DFT results

We ran r2SCAN+rVV10 on Ba₃Bi₂Sn₂ [C2/m] and found that its unscreened plasma energy of free electrons is 1.79 eV, its least unscreened plasma energy over polarisations is 1.20 eV, its lowest plasmon is 10.54 eV, its sunlight absorbed by an opaque piece is 55 %, its daylight through a 10 nm film is 36 % and its width of hyperbolic range is 0.00 eV.
When AsPPt [P2₁3] is calculated with r2SCAN+SOC, the valence spin splitting is 50 meV and the conduction spin splitting is 0.00 meV.
We ran r2SCAN on Fe₆Ge₄HfSi₂ [P6/mmm] and found that its log moment slope with log volume is 0.92 and its hydrostatic bulk modulus is 152 GPa.
We ran HSE06 on ClK₂O₂ [I4/mmm] and found that its calculated least direct gap is 2.53 eV.